## amorphous In-Ga oxide (In:Ga = 1:2), O atom (bonded to 3 In and 1 Ga; 2.96 Å from the defect) at an O vacancy holding two H (charge 0; as two H on metals; the missing O was bonded to 2 Ga; nearest metals Ga at 1.7 Å, Ga at 1.9 Å, Ga at 2.6 Å, In at 3.4 Å and In at 3.5 Å)
r2SCAN results
remark: such values missed their lab check; a learned potential made the glass; includes a lasting rearrangement of the glass
C_Q(¹⁷O): 1.54 MHz
electric-field-gradient (EFG) asymmetry η: 0.74

## amorphous In-Ga mixed oxide with a molar In-to-Ga ratio of 1:5, O atom (bonded to 1 In and 2 Ga; 2.70 Å from the defect) at an O vacancy holding one H (charge +1; as H on metal; the missing O was bonded to 1 In and 2 Ga; nearest metals Ga at 1.7 Å, Ga at 1.8 Å, In at 2.6 Å, Ga at 3.3 Å and In at 3.7 Å)
LAK on r²SCAN geometries results
remark: such values missed their lab check; a learned potential made the glass
C_Q(¹⁷O): 3.95 MHz

## an N vacancy near the interface of Al2O3 on Al0.25Ga0.75N(0001), 6.1 Å into the Al0.25Ga0.75N from interface 2, the N face, (000-1), of Al0.25Ga0.75N against Al2O3, at a site bonded to 4 Ga
HISS results
remark: one site in one model; a metastable level in HSE06; not converged with the cell's size; the same calculation in HSE06 missed its lab check
Fermi level position above the Al0.25Ga0.75N VBM where the stable charge state changes between +3 and +2: 1.42 eV

## bare Ag(111), ordered monolayer of the phosphonic acid C11H25O3P (R-PO(OH)2 → RPO3H* + ½ H2, R = undecyl)
optB88-vdW on rev-vdW-DF2 geometries results
remark: not checked against measurements; a small difference, which magnifies errors
reaction energy per additional molecule as coverage goes from 3.47 to 3.97 nm⁻² (negative if favourable): -3.0 eV
reaction energy per additional molecule as coverage goes from 3.97 to 4.63 nm⁻² (negative if favourable): -2.2 eV